Calculated properties

Calculations on NbS$_{4}$Se$_{2}$Sn$_{2}$ (C2/m) (biaxially strained by +1.5% in the (001) plane) with r2SCAN+D3(BJ) yield a lattice constant a of 13.82 Å, a lattice constant b of 3.651 Å, a lattice constant c of 8.802 Å, a density of 4.748 g/cm³, a mean distance to the nearest neighbour of 2.549 Å and a shortest distance from S to its first shell of neighbours of 2.518 Å.
Calculations on CaO$_{6}$PbSn$_{2}$ (Pmm2) (under an applied pressure of 3 GPa) with DFT-LDA yield a calculated smallest direct gap of 2.189 eV.